First-principles data

Crystal & Symmetry & Case & Theory & Calculated band gap [eV] \\
\hline
In5P4Sb & I-4m2 & -2% biaxial strain in the (001) plane & HSE12 & 1.0 \\